Compound; Theory; Sc-Si internuclear distance to the outgoing ligand in the undissociated reactant [Å]; Total Wiberg-Mayer bond order to the leaving ligand; Compliance-based force constant of the bond that breaks [N/m]; q_Bader(leaving ligand) in the reactant [e]; De (frozen fragment geometries) [kJ/mol]
gas-phase reaction Sc(SiH3)Cl2 → ScCl2 + SiH3; PBE0-D3(BJ); 2.713; 0.82; 98; -0.53; 234